Simulation summary

| Compound | Symmetry | System | Functional | Remark | Result |
|---|---|---|---|---|---|
| initially bare Ag(100), after adsorbing 6.0 O per nm² | - | removal of one surface atom as AgO(g), 1.33 nm² cell | rev-vdW-DF2//r2SCAN+rVV10 | not checked against measurements; an upper bound | minimum removal energy over the sites sampled, any ligands coming from the surface 4.01 eV |
| tetragonal NbAs (niobium arsenide) | I4_1md | freestanding 0.68-nm-thick (112)-oriented thin film, 6 atomic planes, different top and bottom terminations (top: Nb), ordered array of 3.2 F adatoms per nm² on the upper surface | r²SCAN | magnetic here, unlike the bulk, perhaps spuriously | separation of atomic planes 1 and 2 from the top after relaxation 0.128 Å; separation of atomic planes 2 and 3 from the top after relaxation 2.029 Å; separation of atomic planes 3 and 4 from the top after relaxation 0.367 Å |
| In-Ga-O in the amorphous phase (In:Ga at. ratio 1:5) | - | O atom (neighbours Ga at 1.92 Å (which has 5 O), In at 2.05 Å (6 O), In at 2.08 Å (6 O); H at 2.19 Å; 2.19 Å from the defect) at interstitial H (charge -1; as H on metal; nearest metals Ga at 1.5 Å, In at 2.3 Å, Ga at 2.3 Å, Ga at 3.5 Å and Ga at 3.5 Å) | LAK ΔSCF on r2SCAN geometries | not checked against measurements; a learned potential made the glass; usually not the lowest form at this charge; includes a lasting rearrangement of the glass; without the cell's charged background, about 0.2 eV higher per unit of positive charge | O 1s core-level binding energy shift relative to the O average in the defect-free film -0.71 eV |
| Ge–Ge oxidation by H2O2(aq) in the Ge(OH)F2-GeH3 cluster model of Ge | - | explicit solvation by 3 extra waters, 1 molar etchant, oxidation in more than one elementary step | LC-ωPBE-D3(BJ)/SMD//B3LYP-D4 | this method missed its lab check | free energy of the pre-reaction complex with respect to the isolated reactants at 25 °C 29.2 kJ mol⁻¹; ΔG_TS1 relative to infinitely separated reactants (Ge-O made, Ge-Ge broken, 2 H transferred), 25 °C 80.6 kJ mol⁻¹; Gibbs energy of the first intermediate relative to the separated reactants (with the bond broken and nothing in its place, 25 °C) 61.3 kJ/mol; relative Gibbs free energy of intermediate 2 at 25 °C (bond broken and not replaced, separated reactants = 0) 52.0 kJ mol⁻¹; Gibbs energy of the third transition state relative to the separated reactants (Ge-O forms, O-O breaks and 3 H transfers, 25 °C) 144.2 kJ/mol; relative Gibbs energy of the post-reaction complex (25 °C, separated reactants as zero) -344.7 kJ mol⁻¹ |
| low-cristobalite SiO2(101) (single-silanol coverage: 4.9 nm⁻²) | - | band of the Zr-O stretch of OH bonded to Hf and Zr (mixed with the Hf-O stretch of O bonded to Hf and Zr; one mode per cell) at the reacting site after the step Zr-O-H* + Hf(NMe2)4 → Zr-O-Hf(NMe2)3* + HNMe2 (earlier: ZrCl4 binds at O-H and loses Cl as HCl, then H2O replaces the grafted group's Cl with OH, releasing HCl (three times)), simulation cell of 1.6 nm² | rev-vdW-DF2 | not checked against measurements; the product may have lower forms; less sure, as it couples to atoms that were held | IR intensity per cell with the field normal to the surface 60 km/mol |
| amorphous In-Ga-Zn oxide (In:Ga:Zn = 3:2:1) | - | O atom (bonded to 3 In and 1 Zn; 3.98 Å from the defect) at interstitial H (charge +1; as a hydroxyl; nearest metals Ga at 2.5 Å, In at 2.6 Å, In at 2.8 Å, In at 3.1 Å and In at 3.3 Å) | LAK on r2SCAN geometries | such values missed their lab check; a learned potential made the glass | ¹⁷O C_Q -2.20 MHz |
| gaseous FCO | - | name: fluoroformyl radical | binary-encounter-Bethe (BEB) theory on G0W0 levels//ωB97X-D3(BJ) | not checked against measurements | σ_ion (total, electron impact, 12 eV) 0.0205 Å²; σ_ion (total, electron impact, 15 eV) 0.122 Å²; σ_ion (total, electron impact, 20 eV) 0.619 Å²; σ_ion (total, electron impact, 30 eV) 1.88 Å²; σ_ion (total, electron impact, 50 eV) 3.26 Å²; σ_ion (total, electron impact, 70 eV) 3.83 Å² |
| CuAl2 | I4/mcm | dissolved Nb, rich limits set by the pure elements or spontaneous vacancies, ignoring other compounds | optB86b-vdW on r2SCAN geometries | the same calculation in r2SCAN missed its lab check | equilibrium Ea for Al-vacancy-assisted diffusion from the ground-state site, Cu-rich 1.83 eV; equilibrium activation energy Q for diffusion via Al vacancies in the Al-rich limit, measured from its lowest-energy site 2.07 eV |